Calculated properties

Calculations on monoclinic Fe3CoPd4Mn4Ni4 in #10 with r2SCAN (remark: doubtful: it includes the strain energy of another functional's geometry) yield an energy of mixing ΔE_mix (reference states: CoPdMnNi and FePdMnNi, both in space group R-3m) of -48.56 meV/atom.